r²SCAN run on Si (Fd-3m), (100) surface, 19.0 Å slab, cut between atomic planes 1.36 Å apart, reconstructed in a cell of 7.69 × 7.69 Å, for the Si atom 1.45 Å below the outermost atom finished: q_Bader = 0.04 e, shortest Si-Si interatomic distance = 2.33 Å
r²SCAN run on TiN (Fm-3m), (111) surface, 17.1 Å slab, with a stepped cut in a cell of 5.98 × 5.98 Å at 60°, on one of the slab's two faces, for the N atom 0.90 Å below the outermost atom (remark: r2SCAN probably overstates the clean faces' magnetism) finished: q_Bader = -1.60 e, d_min(N-Ti) = 1.862 Å